{"formula": "trigonal VCrInCl6", "sg": "No. 149", "xc": "HSE06", "calculated bandgap energy [eV]": 1.51}
{"formula": "tetragonal Al2Ir3Mg", "sg": "No. 123", "xc": "r2SCAN", "calculated E_g^SOC [eV]": 0.00}